Simulation summary

| crystal | system | theory | result |
|---|---|---|---|
| trisilylamine adsorbed on Si(100)-(2×1), with one Cl on each dimer atom | intact molecule, surface coverage 0.85 nm^-2 | r²SCAN+rVV10 | surface deformation energy 0.00 eV; adsorbate distortion energy 0.01 eV; interaction energy between the distorted adsorbate and distorted surface -0.34 eV; nonlocal correlation contribution to the adsorption energy (dispersion) -0.25 eV |
| MeOH adsorbed on hydroxylated monoclinic HfO2(001), with 7.6 bridging OH per nm² | coverage 0.95 per nm², intact | r²SCAN+rVV10 | surface deformation energy 0.32 eV; adsorbate distortion energy 0.03 eV; interaction energy between the distorted adsorbate and distorted surface -1.50 eV; nonlocal correlation contribution to the adsorption energy (dispersion) -0.23 eV; ΔZPVE upon adsorption 0.08 eV; highest harmonic ν̃ of the adsorbate 3331 1/cm |